Calculated properties

silicon(IV) oxide (P21), +4.5% shear strain between [100] and [010]
functional: DFT (r2SCAN)
⟨dNN⟩: 1.608 Å
smallest first-neighbour distance of oxygen: 1.602 Å
distance from oxygen to the furthest atom in its first coordination sphere: 1.615 Å

Mg2Cd4Se2S3Te (Cm), +1.8% shear strain between [100] and [010]
functional: hybrid DFT (HSE06)
⟨dNN⟩: 2.547 Å
smallest first-neighbour distance of selenium: 2.583 Å
distance from selenium to the furthest atom in its first coordination sphere: 2.674 Å